compound & method & remark & thermochemical threshold E$_{th}$(0 K) [eV] \\
\hline
the gas-phase ion-pair formation e⁻ + CrCp(CO)(NO) → CrCp(CO)⁺ + NO⁻ + e⁻ & r²SCAN-D4//ωB97X-D3(BJ) & not checked against measurements & 9.17 \\
gas-phase dissociative electron attachment e⁻ + SiMe3(iBu) → SiMe2(iBu)⁻ + CH3 & CCSD(T)//ωB97X-D3(BJ) & not checked against measurements & 2.89 \\